DFT results

compound; system; method; mean bond length from Hf to the ligand's alcohol O [Å]; mean bond length from Hf to the ligand's carboxyl O [Å]; mean bond length from Hf to hydroxide [Å]; mean bond length from Hf to water [Å]; number of hydrogen bonds donated to the outer waters; number of hydrogen bonds accepted from the outer waters
[Hf(C3H6NO3)(OH)3(H2O)] in water; "octahedral, singlet, ligand bound by 1 alcohol O and 1 carboxyl O, protonated at amine N; ligand, in any protonation state: L-serinate"; B3LYP-D4/C-PCM with 12 explicit outer waters; 2.077; 2.196; 2.052; 2.295; 5; 6